Simulation summary

Within PET-OMat-S (machine-learned potential), B20 CoSi in P213 (-2.4% uniaxial strain along [110]) is found to have an E_strained − E_unstrained of 6.165 meV per atom and a uniaxial stress σ (positive in tension) of -7.762 GPa.